PtAu (P4/mmm), +0.5% biaxial strain in the (110) plane by PBEsol => density of states within about 0.2 eV of the Fermi level 0.816 states/eV per atom, mean Fermi velocity 4.919 10⁵ m/s, energy relative to the unstrained cell 0.336 meV/atom, mean in-plane stress, positive in tension 0.604 GPa
BiTaSe4, sheet, +1% uniaxial strain in its plane, at right angles to a shortest lattice vector by PBEsol => density of states within about 0.2 eV of the Fermi level 0.281 states/eV per atom, energy relative to the unstrained cell 0.591 meV/atom, uniaxial stress, positive in tension 0.584 N/m
CoNi2Cu (P2/m, monoclinic), (010) in-plane biaxial strain of -1.2% by PBE => density of states within about 0.2 eV of the Fermi level 1.276 states/eV per atom, mean Fermi velocity 2.395 10⁵ m/s, spin polarisation near the Fermi level -72.17 %, largest spin moment on one atom 1.619 μB
Nb4CN3 (Cmmm, orthorhombic), in the Hf4CN3 lattice by PBE => density of states within about 0.2 eV of the Fermi level 0.458 states/eV per atom